Task: estimate the AM05 result for Pt2GeSi (#26) (remark: doubtful: it includes the strain energy of another functional's geometry).
Answer: ΔH_f -0.60 eV/atom

Task: estimate the PBEsol result for Al2CS (#160) (remark: doubtful: it includes the strain energy of another functional's geometry).
Answer: ΔH_f -0.45 eV/atom

Q: What does PBEsol give for a two-dimensional structure of TiCrCl6?
A: The ΔH_f is -1.44 eV/atom.

Task: estimate the PW91 result for Ni6As2P (#174).
Answer: ΔH_f -0.31 eV/atom

Task: estimate the SevenNet-l3i5 (machine-learned potential) result for Mg2Hg3ZnTe6 (Cm).
Answer: ΔH_f -0.45 eV/atom

Task: estimate the r2SCAN+D3(BJ) result for In3Al3AsP5 (#8) (remark: doubtful: it includes the strain energy of another functional's geometry).
Answer: ΔH_f -0.52 eV/atom

Task: estimate the SevenNet-l3i5 (machine-learned potential) result for GaAlAs2 (#31).
Answer: ΔH_f -0.43 eV/atom

Task: estimate the PET-OMat-S (machine-learned potential) result for Ta2NbRu3 (P4/mmm).
Answer: ΔH_f -0.28 eV/atom

Task: estimate the LDA result for a two-dimensional structure of rhombohedral BiI3 (1 monolayer) (remark: doubtful: it includes the strain energy of another functional's geometry).
Answer: ΔH_f -0.75 eV/atom

Q: What does SevenNet-l3i5 (machine-learned potential) give for Mg2ZnSiO5 (#67)?
A: The ΔH_f is -2.42 eV/atom.

Q: What does PBE give for HfSi3O8 (#5)?
A: The ΔH_f is -2.93 eV/atom.

Q: What does revTPSS give for Rb2KNaS6 (#8)?
A: The ΔH_f is -0.81 eV/atom.

Q: What does PBEsol give for Pb4HfNbTi2O12 (Amm2)?
A: The ΔH_f is -2.34 eV/atom.

Task: estimate the PBEsol result for TiVO4 (Pc).
Answer: ΔH_f -2.75 eV/atom

Task: estimate the MACE-MPA-0 (machine-learned potential) result for Ta2Se (P4/nmm).
Answer: ΔH_f -0.45 eV/atom

Q: What does MACE-MPA-0 (machine-learned potential) give for LaCo2B2 (#139)?
A: The ΔH_f is -0.49 eV/atom.